compound; symmetry; system; method; result
MgZnS2; P-4m2; +0.75% biaxial strain in the (001) plane; LDA; average volume per atom 20.2 Å^3/atom
dolomite CaMgC2O6; R-3, #148; -; MS1; calculated band gap 5.87 eV
V6Al2C; Immm, #71; -; PBEsol+DMFT; "max. long-lived d moment (PM state) 0.259 Bohr magnetons; maximum instantaneous local moment of a d shell 1.888 Bohr magnetons; m*/m_band 1.320"
Mn2CAs2O2; C2/m, #12; -; HSE06; calculated band gap 0.00 eV